Q: What does r2SCAN give for a P-on-O substitution in low quartz (SiO2) (net spin 1 μB at charge 0 and 0 μB at charge -1) (remark: such values missed their lab check)?
A: The reorganisation energy λ for q = 0, starting at the q = -1 equilibrium geometry is 0.98 eV, the HR factor, q = 0, starting at the q = -1 geometry is 19, the ħΩ (charge 0, 0/-1 configuration coordinate) is 41 meV, the reorganisation energy λ for q = -1, starting at the q = 0 equilibrium geometry is 0.98 eV, the HR factor, q = -1, starting at the q = 0 geometry is 18 and the ħΩ (charge -1, 0/-1 configuration coordinate) is 42 meV.

Q: What does HISS give for a single vacancy in diamond cubic Si (Fd-3m, #227) (net spin 1 μB at charge -1 and 0 μB at charge -2) (remark: the spin is unsure; such values missed their lab check)?
A: The reorganisation energy λ for q = -1, starting at the q = -2 equilibrium geometry is 0.37 eV and the reorganisation energy λ for q = -2, starting at the q = -1 equilibrium geometry is 0.34 eV.

Task: estimate the HISS result for an Y-on-Hf substitution in o-HfO2 (Pca2_1, #29) (net spin 2 μB at charge +1 and 1 μB at charge 0) (remark: the same atoms are lower as another defect; such values missed their lab check).
Answer: reorganisation energy λ for q = +1, starting at the q = 0 equilibrium geometry 1.27 eV, HR factor, q = +1, starting at the q = 0 geometry 39, ħΩ (charge +1, +1/0 configuration coordinate) 28 meV, reorganisation energy λ for q = 0, starting at the q = +1 equilibrium geometry 1.44 eV, HR factor, q = 0, starting at the q = +1 geometry 42 and ħΩ (charge 0, +1/0 configuration coordinate) 30 meV

Q: What does HSE06 give for a Sb-on-Si substitution in β-Si3N4 (net spin 0 μB at charge +1 and 1 μB at charge 0) (remark: one charge is never the lowest (negative U); such values missed their lab check)?
A: The reorganisation energy λ for q = +1, starting at the q = 0 equilibrium geometry is 1.30 eV, the HR factor, q = +1, starting at the q = 0 geometry is 29, the ħΩ (charge +1, +1/0 configuration coordinate) is 39 meV, the reorganisation energy λ for q = 0, starting at the q = +1 equilibrium geometry is 1.19 eV, the HR factor, q = 0, starting at the q = +1 geometry is 27 and the ħΩ (charge 0, +1/0 configuration coordinate) is 39 meV.

Q: What does r2SCAN give for interstitial B in 4H-SiC (P63mc) (net spin 1 μB at charge +2 and 0 μB at charge +1) (remark: such values missed their lab check)?
A: The reorganisation energy λ for q = +2, starting at the q = +1 equilibrium geometry is 0.60 eV, the HR factor, q = +2, starting at the q = +1 geometry is 9.3, the ħΩ (charge +2, +2/+1 configuration coordinate) is 60 meV, the reorganisation energy λ for q = +1, starting at the q = +2 equilibrium geometry is 0.48 eV, the HR factor, q = +1, starting at the q = +2 geometry is 6.7 and the ħΩ (charge +1, +2/+1 configuration coordinate) is 65 meV.

Q: What does HSE06 give for a Ti-on-Ga substitution in wurtzite GaN (net spin 0 μB at charge +1 and 1 μB at charge 0) (remark: such values missed their lab check)?
A: The reorganisation energy λ for q = +1, starting at the q = 0 equilibrium geometry is 0.72 eV, the HR factor, q = +1, starting at the q = 0 geometry is 10, the ħΩ (charge +1, +1/0 configuration coordinate) is 65 meV, the reorganisation energy λ for q = 0, starting at the q = +1 equilibrium geometry is 0.70 eV, the HR factor, q = 0, starting at the q = +1 geometry is 11 and the ħΩ (charge 0, +1/0 configuration coordinate) is 60 meV.

Q: What does HISS give for N on the Al site in 2H-AlN (net spin 2 μB at charge -2 and 1 μB at charge -3, in a metastable form at charge -3) (remark: such values missed their lab check)?
A: The reorganisation energy λ for q = -2, starting at the q = -3 equilibrium geometry is 1.48 eV, the HR factor, q = -2, starting at the q = -3 geometry is 38, the ħΩ (charge -2, -2/-3 configuration coordinate) is 35 meV, the reorganisation energy λ for q = -3, starting at the q = -2 equilibrium geometry is 1.76 eV, the HR factor, q = -3, starting at the q = -2 geometry is 24 and the ħΩ (charge -3, -2/-3 configuration coordinate) is 71 meV.

Task: estimate the HSE06 result for a C-on-O substitution in beta-Ga2O3 (on the O site with 3 Ga neighbours at a mean 1.87 Å, net spin 1 μB at charge +5 and 0 μB at charge +4) (remark: it has rearranged away from the named sites; the same atoms are lower as another defect; an unsure charge correction; such values missed their lab check).
Answer: reorganisation energy λ for q = +5, starting at the q = +4 equilibrium geometry 1.33 eV and reorganisation energy λ for q = +4, starting at the q = +5 equilibrium geometry 2.27 eV